According to r²SCAN on HSE06 geometries, the (C_Al–N_O) defect complex in alpha-aluminium oxide (charge +1, spin 1/2, about C1 symmetry) (remark: this charge is never the stable one) has a net spin magnetization summed over all Al sites of 0.00 electrons, a net spin magnetization summed over all C sites of 0.01 electrons, a net spin magnetization summed over all N sites of 0.58 electrons and a net spin magnetization summed over all O sites of 0.42 electrons.

According to LDA on r²SCAN+rVV10 geometries, a free-standing (001) slab of polar orthorhombic (Pca21) Hf0.5Zr0.5O2 with 6 cation layers (polar axis c, Hf and Zr in alternate planes, 1×2 cell, with 2 × (OH⁻ added on the positive face and H⁺ added on the negative face), doped with 2 Gd for Hf and 1 O vacancy per 53 Å² cell, dopants in the outermost cation layer at the polarization's positive face) (remark: not checked against measurements; includes a lasting rearrangement of the host) has a solution energy E_sol referenced to C-type Gd2O3 and monoclinic HfO2 of -0.386 eV per Gd.

According to ωB97M-V without VV10//ωB97X-D3(BJ), gaseous FeH(CO)4 (name: tetracarbonylhydridoiron) has a total dipole moment of 0.61 D.

According to scalar-relativistic MP2, an isolated pair of neutral Cl and Ba atoms (lowest electronic state found, relative to the separate atoms) (remark: not checked against measurements) has an E_int at R = 1.5 Å of 26.22 eV, an E_int at R = 1.6 Å of 17.14 eV, an E_int at R = 1.8 Å of 5.948 eV, an E_int at R = 2 Å of 0.151 eV and an E_int at R = 2.2 Å of -2.760 eV.